Calculated properties

Compound  Symmetry  System  Method  Density of states N(E) averaged over approximately E_F ± 0.4 eV [states/eV per atom]
WAlO4  Cmmm, orthorhombic  Si_O (next to 1 Al and 2 W), 25% Si substitution  DFT (r2SCAN)  0.287